MgBe2P2 in P-3m1, element: P; an NMR calculation (GIPAW in r²SCAN-L); largest span of ³¹P's shielding: 44 ppm
Be2PH in Pm; an NMR calculation (GIPAW in r²SCAN-L); largest span of ³¹P's shielding: 303 ppm